Simulation summary

Interstitial osmium diffusion in orthorhombic Si<sub>2</sub>Ti (Cmcm, orthorhombic) (axes a < c < b) was studied in DFT-r2SCAN, where its Bader charge of Os in the lowest-energy configuration equals -3.51 e, its magnetic moment of the osmium atom in the minimum-energy configuration equals 0 μB, its defect relaxation volume in the ground state equals 27.9 Å³, its closest Os-Si contact in the lowest-energy structure equals 2.22 Å and its closest Os-Ti contact in the lowest-energy structure equals 2.78 Å. An added Os atom in WN (Pm-3m) (having taken the site of one W, which it pushed off) was studied in DFT-r2SCAN, where its net Bader charge of osmium equals 0.58 e, its local magnetic moment on Os equals 0 μB, its V<sub>rel</sub> equals 7.4 Å³ and its minimum Os-N distance equals 2.04 Å. Interstitial osmium diffusion in tetragonal AlN<sub>2</sub>Ti (I4<sub>1</sub>/amd, tetragonal) (alloy with ordered site occupancies) was studied in DFT-r2SCAN, where its Bader atomic charge of osmium in the transition-state configuration equals -0.36 e, its m_Os at the TS equals 0.02 μB, its V<sub>rel</sub> (saddle point) equals 29.6 Å³, its shortest Os-N interatomic distance at the saddle point equals 1.92 Å, its shortest Os-Ti interatomic distance at the saddle point equals 2.03 Å and its shortest Os-Al interatomic distance at the saddle point equals 2.20 Å.